{"compound": "Y2ScSbO7", "space_group": "Imma", "method": "r2SCAN shifted to the HSE06 gap", "refractive index in the long-wavelength limit": 1.94, "ε_inf": 3.77, "index of refraction at 589 nm": 1.97, "optical birefringence (λ → ∞)": 0.016, "birefringence at a wavelength of 589 nm": 0.018, "νd": 44}